Simulation summary

Calculations on Y<sub>2</sub>GeSiO<sub>7</sub> in Cm, monoclinic with SCAN (remark: doubtful: it includes the strain energy of another functional's geometry) yield a formation energy from the elements of -3.23 eV atom⁻¹.
Calculations on chalcopyrite CuTlSe<sub>2</sub>(110) (4.1 Å slab) with WC yield an ionization potential of 4.99 eV.
Calculations on a (111)-oriented film of Fe (≈12 Å thick, Fe → Mo substitution at the outermost Fe sites) with PBEsol (remark: doubtful) yield an average nearest-neighbor distance of 2.383 Å, a thickness between the outermost atoms of 11.19 Å and a separation between a replacement atom and the closest atom in the rest of the thin film of 2.328 Å.
Calculations on a (10-10)-oriented film of BaCl<sub>2</sub> (≈14 Å thick, Cl → Br substitution at the outermost Cl sites) with PBE+D3(BJ) yield an ionization potential of 6.91 eV.